Simulation summary

Q: What does r2SCAN+rVV10 give for Rh_3 cluster on low-cristobalite SiO2(101) with 4.9 single silanol groups per square nanometre (lowest form found, unreacted with the surface) (remark: this method missed its lab check; rests on an intact structure that is metastable against reacting with the surface)?
A: The energy per atom relative to the bulk metal is 3.31 eV and the binding energy per atom against free atoms (positive if bound) is 2.48 eV.